DFT results

When C9H8N2O (space group No. 4) is calculated with r²SCAN+rVV10 shifted to the HSE06 gap, the refractive index at 589 nm for light polarized at 30° to a is 1.55, the n (E ∥ b, λ = 589 nm) is 2.19 and the principal index of refraction at λ = 589 nm with vibration direction 23° from c is 2.22. When O7PuSTe (space group No. 14) is calculated with r²SCAN+rVV10 shifted to the HSE06 gap, the refractive index (589 nm, nearly ⊥ bc plane) is 1.96, the n (E ∥ b, λ = 589 nm) is 2.02 and the principal index of refraction at λ = 589 nm with vibration direction 7° from c is 2.13.